YAlN2 (C2/m) by LDA → reciprocal of the direction-averaged inverse hole effective mass 0.393 m₀
monoclinic ordered Sc2S0.5Se2.5 (C2/m), uniaxial strain ∥ [100]: +2.4% by PET-OMAD-S (machine-learned potential) → strain energy per atom 3.831 meV atom⁻¹, uniaxial stress (tension positive) 2.203 GPa
Na4UO5 (I4/m) by r2SCAN → volume 13 Å³/atom
MnPt6Ni (P4/mmm) by PBEsol → volume 14 Å³/atom